- Al₆Au₃Sr₂ (P-62m): r2SCAN meta-GGA magnitude of C_Q(Au) 178 MHz, highest-frequency Au NQR line 91.2 MHz
- Au₃Cu₃Ga₂ (R32): r2SCAN meta-GGA Au-site V_zz -19.4 ×10²¹ V/m², asymmetry parameter η of the Au EFG tensor 0.25
- Au₂Mg₄Sr (P4₂/mnm), 197Au Mössbauer spectroscopy: r2SCAN meta-GGA QS(Au) 1.74 mm/s, Au-site V_zz 16.2 ×10²¹ V/m², asymmetry parameter η of the Au EFG tensor 0.26
- film of Cs₂HgO₂(101) on Bi₂O₂Se(103): r²SCAN+rVV10 with HSE06 band edges (remark: this method missed its lab check) E_c(film) - E_c(substrate) 1.05 eV
- CoO₇P₂ (P2₁): HSE06 hybrid DFT calculated direct gap E_g^dir 2.44 eV
- Ba₃InO₉Rh₂ (P6₃/mmc): r²SCAN shifted to the HSE06 gap calculated optical absorption onset relative to E_g 0.17 eV, energy at which direct absorption first reaches 10 per micrometre 0.97 eV, direct absorption coefficient at 589 nm 16 per μm, ideal solar cell efficiency for a 0.5 μm thick absorber with direct absorption only 23.7 %
- RbSn2VBr8 (P-1): r²SCAN+SOC E_MCA 0.17 meV per magnetic atom
- film of zinc-blende BN(100) on RuS₂(100): r²SCAN+rVV10 with HSE06 band edges E_v(film) - E_v(substrate) -0.03 eV, E_c(film) - E_c(substrate) 4.02 eV
- IrRh₂RuSe₈ (P2/m), 193Ir Mössbauer spectroscopy: r2SCAN meta-GGA QS(Ir) -1.71 mm/s, Ir-site V_zz -10.9 ×10²¹ V/m², asymmetry parameter η of the Ir EFG tensor 0.34
- Fm-3m PbS(100) on I4/mmm Sr2TiO4(001): r²SCAN+rVV10 with HSE06 band edges (remark: this method missed its lab check) E_c(film) - E_c(substrate) -1.26 eV
- β-gallium sesquioxide, zirconium incorporated on the gallium sublattice paired with the oxygen vacancy (Zr_Ga–V_O): r2SCAN meta-GGA trap level E_t − E_v (+/0) 3.12 eV
- Ge₂IrPt (Pmc2₁): r2SCAN meta-GGA energy of the lowest plasmon mode 19.43 eV, hyperbolic spectral bandwidth Δ(ħω) 0.15 eV
- ScAu2Ge (Cmcm), 197Au Mössbauer spectrum: r2SCAN meta-GGA QS(Au) 1.11 mm/s, Au-site V_zz 9.62 ×10²¹ V/m², asymmetry parameter η of the Au EFG tensor 0.75
- Sm2Co(SO4)2(TeO3)2 (P-1), at 300 K: r²SCAN+U percentage share of four-phonon interactions in the scattering of heat-conducting phonons 9, percentage of lattice thermal conductivity from wave-like tunnelling 11
- Ba₂O₃Sr (Immm), interstitial strontium (Srᵢ), in the growth that favours it most: r²SCAN with HSE06 band edges (remark: further charges may be stable) formation energy E_f of the defect with charge +2 for a Fermi level at the top of the valence band -1.81 eV, formation energy E_f of the defect with charge +1 for a Fermi level at the top of the valence band 1.71 eV
- AgSbS2 (Pnma): r²SCAN+rVV10 phonon entropy at 50 K 30.4 J/(mol K), phonon entropy at 100 K 66.4 J/(mol K), phonon entropy at 200 K 120.0 J/(mol K), phonon entropy at 298 K 156.4 J/(mol K), phonon entropy at 600 K 224.0 J/(mol K), phonon entropy at 1000 K 274.4 J/(mol K); vs measured: AgSbS2 (phase not stated): standard entropy 175.1 J/(mol K) (298 K, EMF)
- AuGaIn₂ (R3m), 197Au Mössbauer spectroscopy: r2SCAN meta-GGA QS(Au) 0.99 mm/s, Au-site V_zz 9.34 ×10²¹ V/m², asymmetry parameter η of the Au EFG tensor 0.00
- C₆H₈MnN₂O₄S (Cmcm): r²SCAN+SOC Mn orbital moment for magnetization along [1 0.56 0] 0.002 μ_B, orbital moment of Mn for c-axis magnetisation 0.002 μ_B
- Na₂O₁₁Ta₄ (R-3c), tungsten incorporated on the tantalum sublattice (W_Ta), site 6b at 0 0 0, in the growth that favours it most: r²SCAN with HSE06 band edges formation energy E_f of the defect with charge +1 for a Fermi level at the top of the valence band -3.35 eV, formation energy E_f of the defect with charge 0 for a Fermi level at the top of the valence band 0.72 eV, formation energy E_f of the defect with charge -1 for a Fermi level at the top of the valence band 5.00 eV, formation energy E_f of the defect with charge -2 for a Fermi level at the top of the valence band 9.58 eV, formation energy E_f of the defect with charge -3 for a Fermi level at the top of the valence band 14.21 eV
- non-crystalline Si–N (42.9 at.% Si and 57.1 at.% N), interstitial gold atom (Auᵢ), mean over sites: HSE06 hybrid DFT (remark: this method failed its lab check in oxides; a learned potential made the glass; only 3 of 6 sites gave a value) Anderson effective correlation energy U for the +2 charge state 0.48 eV
- Cu₃STe (P2₁/m): r²SCAN+rVV10 universal anisotropy index A^U 2.3
- Ba2Ag3AuZn4 (P-4m2): r2SCAN meta-GGA magnitude of C_Q(Au) 324 MHz, highest-frequency Au NQR line 162 MHz
- IrMg₆ (Cmcm): r2SCAN meta-GGA Ir-site V_zz 6.01 ×10²¹ V/m², asymmetry parameter η of the Ir EFG tensor 0.63, magnitude of C_Q(Ir) 119 MHz, highest-frequency Ir NQR line 63.1 MHz
- trigermanium tetranitride (P31c), aluminum incorporated on the germanium sublattice (Al_Ge), site 6c at 0.09 0.83 0.3, in equilibrium with the phases into which the crystal would decompose: r²SCAN with HSE06 band edges formation energy with the Fermi level at midgap 0.69 eV
- Pd8Au2S (P-1), 197Au Mössbauer spectrum: r2SCAN meta-GGA QS(Au) 0.26 mm/s, Au-site V_zz 2.31 ×10²¹ V/m², asymmetry parameter η of the Au EFG tensor 0.51
- AsIrP (P2₁/c), 193Ir Mössbauer spectroscopy: r2SCAN meta-GGA QS(Ir) 3.38 mm/s, Ir-site V_zz 20.6 ×10²¹ V/m², asymmetry parameter η of the Ir EFG tensor 0.65
- Au₂Pd₃Pt₂ (P-1): r2SCAN meta-GGA Pt-site V_zz -3.36 ×10²¹ V/m², asymmetry parameter η of the Pt EFG tensor 0.26, Au-site V_zz -1.81 ×10²¹ V/m², asymmetry parameter η of the Au EFG tensor 0.25, magnitude of C_Q(Au) 24.0 MHz, highest-frequency Au NQR line 12.1 MHz
- KTl (P6₃/mmc): r²SCAN+SOC (remark: The undoped crystal's own electrons and holes change the coefficient by 10 μV/K or more up to 10²⁰ per cm³ at 300 K, up to 10²⁰ at 600 K and up to 10²⁰ at 900 K, and the second set's often at heavier doping and lower temperature too. Those values, of which some even have their sign reversed, hang on the overlap, and on giving electrons and holes the same relaxation time. r2SCAN can close a real gap) intrinsic thermopower at 900 K -1 uV/K
- tricalcium tungstate (R-3), calcium vacancy (V_Ca): r²SCAN with HSE06 band edges no. of unpaired electrons for defect charge +3 1, no. of unpaired electrons for defect charge +2 0.00, no. of unpaired electrons for defect charge +1 1, no. of unpaired electrons for defect charge 0 0.00, no. of unpaired electrons for defect charge -1 1, no. of unpaired electrons for defect charge -2 0.00
- Nb4Fe2N (Fd-3m), neutral Nb vacancy, site 16c at 0 0 0, Nb-rich: r2SCAN meta-GGA formation energy before geometry optimization 3.26 eV
- B20 PtAl (P213): PBE0 heat of formation -1.25 eV/atom; vs measured: formation enthalpy -47.95 kcal/mol, or -1.04 eV/atom (298 K)
- Hf₂N₂Se (P6₃/mmc): HSE06+SOC undoped a-axis Seebeck coefficient at 600 K -290 uV/K, undoped a-axis Seebeck coefficient at 900 K -220 uV/K